CeK₃S₆U₂ (space group C2/m, No. 12) / r2SCAN+rVV10 / average electron effective mass: 0.37 m_0
AuOSc₃ (space group I4/mcm, No. 140) / DFT-r2SCAN / mean imaginary dielectric constant ε₂ due to interband transitions at wavelengths of 800 to 2500 nm: 21
Ba₂GeS₄ (space group Ama2, No. 40) / r2SCAN+rVV10 / mean Bader atomic volume of barium: 27.6 Å^3 / mean Bader atomic volume of germanium: 12.8 Å^3 / mean Bader atomic volume of sulfur: 32.9 Å^3
SiTi₂ (space group Pnma, No. 62) / DFT-r2SCAN / V/N: 15.2 Å³/atom
La₂NiSe (space group Cmcm, No. 63) / r2SCAN+rVV10 / ε_1 at 633 nm: -0.77 / imaginary part of the dielectric constant at a wavelength of 633 nm: 11
AsC₂SnTi₄ (space group P6̄m2, No. 187), 119Sn Mössbauer spectrum / DFT-r2SCAN / Sn Mössbauer isomer shift with respect to CaSnO₃ or SnO₂: 2.05 mm/s / quadrupolar splitting for Sn: 2.57 mm/s / electric field gradient V_zz at Sn: -31.0 ×10²¹ V/m² / Sn-site field-gradient asymmetry parameter: 0.00
Y5AlSi2 (space group I4/mcm) / DFT-r2SCAN / interstitial electron count per f.u.: 0.05
AcAgF₄ (space group P4/mmm, No. 123) / r2SCAN+SOC / spin-splitting energy ΔE (VB): 0.00 meV / valence-band spin-splitting coefficient α: 0.00 eV Å / SOC-induced conduction-band spin splitting: 0.00 meV / k-linear conduction-band spin-splitting coefficient: 0.00 eV Å
AsCrSe (space group P2₁3, No. 198) / DFT-r2SCAN / V/N: 19.2 Å³/atom
CSc₂Sn₂Y₂ (space group I4/mmm, No. 139) / DFT-HSE06 / calculated energy gap: 0.00 eV
CeIrO₆Sr₂ (space group P2₁/c, No. 14) / DFT-r2SCAN / bulk modulus B: 151 GPa
Cu₆GaNi (space group I4/mmm, No. 139) / DFT-r2SCAN / ΔE_f: -0.08 eV atom⁻¹